Calculated properties

compound  system  functional  remark  result
hafnon (HfSiO4)  Ti_Hf-B_Si associate, 0 charge state, S = 1/2, symmetry close to Cs  DFT-HSE06  a lower, rearranged state exists  net unpaired spin on all boron atoms combined 0.00 electrons; net unpaired spin on all hafnium atoms combined -0.01 electrons; net unpaired spin on all oxygen atoms combined 1.04 electrons; net unpaired spin on all silicon atoms combined 0.00 electrons; net unpaired spin on all titanium atoms combined -0.03 electrons
hydroxylated h-La2O3(0001) (10.0 OH nm⁻²)  band of the antisymmetric La-O stretch of O bonded to three La and Mo (mixed with the bend of OH bonded to three La; skeletal bend at Mo bonded to Cl and four O; one mode per cell) at the reacting site after the step O-H* + MoO2Cl2 → O-MoO2Cl* + HCl, A_cell = 1.2 nm²  r²SCAN+rVV10  not checked against measurements; one of several forms of this termination; the product may have lower forms; less sure, as it couples to atoms that were held  out-of-plane IR intensity per cell 0.0 km/mol